Calculated properties

the reaction Al(CH3CH(CH2)CH3)2(N(CH3)2)* → Al(CH3CH(CH2)CH3)2* + N(CH3)2* on Al-terminated Al3Ti(110) was studied in RPBE//rev-vdW-DF2 (remark: this method puts whole depositions too far uphill), where its ΔE$_{rxn}$ (species adsorbed separately) equals -0.27 eV. Within harmonic transition-state theory on optB88-vdW//rev-vdW-DF2, MoOCl$_4$* → MoCl$_4$* + O* on Mo(110) already carrying 3.6 × 10¹⁴ C$_2$H$_5$/cm² (1.12 nm² cell) (remark: the same calculation in rev-vdW-DF2 missed its lab check on clean surfaces' barriers; the barrier may be too high, as the path starts above the reactants' lowest state; the layer rearranges into a higher form than its reference, and a lower one may exist; may be too fast, as any rise to the separated fragments isn't counted) is found to have a log10(reaction probability per collision from the gas) at 300 °C, site blocking by the layer ignored of 0.0. Within r2SCAN, the (0001) 1SSF(4,2) in silicon carbide (space group P6$_3$mc, No. 186) (6H polytype, Zhdanov numbers counted towards the Si face, with 2×10²⁰ free holes per cm³) is found to have a dilatation normal to the fault plane of 0.00 Å. Within ωB97M-V//ωB97X-D3(BJ), gaseous MoCp(CO)2(NO) (name: dicarbonyl(cyclopentadienyl)(nitrosyl)molybdenum) (remark: not checked against measurements) is found to have an EA (vertical) of 0.17 eV, an EA (adiabatic) of 0.85 eV and an E(neutral) − E(anion) at the anion's equilibrium geometry of 1.66 eV. splitting of chemisorbed SiF$_4$ into adsorbed SiF$_3$ and a fluorine adatom on Si-terminated CoSi$_2$(111) was studied in r²SCAN+rVV10//rev-vdW-DF2 (remark: not checked against measurements), where its ΔE$_{rxn}$ (species adsorbed separately) equals -0.56 eV. Within HSE06, interstitial O near the interface of SiO2 on Si3N4 (5.5 Å into the amorphous SiO2 from interface 1, bonded to 2 Si at charge 0, bonded to 2 Si at charge -2) (remark: one site in one model; the defect moves or rebonds away from this site; not converged with the cell's size; its depth differs with its charge; this method missed its lab check; includes rebonding) is found to have a ΔQ between the relaxed geometries of charge states 0 and -2 of 21.5 amu^½ Å. Within PBE0-D3(BJ)//ωB97X-D3(BJ), the gas-phase dissociation Ge2H4 → GeH2GeH + H (parent molecule: digermene) (remark: not checked against measurements) is found to have a ΔE$_{diss}$(0 K) of 2.71 eV. the reaction Ru(Me-amd)2(CO)* → Ru(Me-amd)2* + CO* on Ru(10-15) (Me-amd: N,N'-dimethylacetamidinate) was studied in RPBE//rev-vdW-DF2 (remark: an earlier saddle may be higher; the top lies below the separated reactants or products), where its activation energy (E$_a$) relative to the adsorbed reactant state equals -0.11 eV. AlB2-type VB2 (space group P6/mmm) was studied in PBEsol + Boltzmann transport with electron-phonon scattering (remark: the same calculation in r2SCAN missed its lab check), where its ρ$_a$(295 K), phonon-limited equals 8.00 μΩ-cm, its ρ$_c$(295 K), phonon-limited equals 6.01 μΩ-cm, its phonon-limited electrical resistivity at 295 K from the direction-averaged conductivity equals 7.20 μΩ-cm and its phonon-limited electron mean free path at 295 K, calculated as ρλ divided by the phonon-limited resistivity equals 9.79 nm. oxygen vacancy near the Al$_2$O$_3$/GaN(0001) interface (3.8 Å into the amorphous Al2O3 from interface 2, the N face, (000-1), of GaN against Al2O3, at a site bonded to 4 Al) was studied in HSE06 (remark: one site in one model), where its spin-only total magnetic moment of the supercell, charge state 0 equals 0.00 μ_B and its shortest Al···Al separation across the vacancy, charge state 0 equals 2.76 Å. Within transition-state theory on rev-vdW-DF2//r²SCAN+rVV10, the reaction Mo(MeCp)(CO)2(NO) → Mo(MeCp)(CO)(NO)* + CO (Mo(MeCp)(CO)2(NO) = dicarbonyl(methylcyclopentadienyl)(nitrosyl)molybdenum) on Si(100)-(2×1), with one H on each dimer atom (1.18 nm² cell, gas at 10 Pa) (remark: this method missed its lab check on sticking probabilities) is found to have a log10 of the net turnover frequency in s⁻¹ at 150 °C, neglecting competing reactions of -13.3, a log10 of the net turnover frequency in s⁻¹ at 250 °C, neglecting competing reactions of -11.0, a log10 of the net turnover frequency in s⁻¹ at 350 °C, neglecting competing reactions of -9.4 and a log10 of the net turnover frequency in s⁻¹ at 450 °C, neglecting competing reactions of -8.2. Within scalar-relativistic LDA, the isolated neutral Ni–Pd diatomic system (lowest electronic state found, classical scattering by the repulsive part of the potential, by centre-of-mass energy) (remark: not checked against measurements) is found to have a diffusion cross section at 100 eV of 3.91 Å², a diffusion cross section at 300 eV of 2.50 Å², a diffusion cross section at 1000 eV of 1.40 Å² and a diffusion cross section at 3000 eV of 0.767 Å².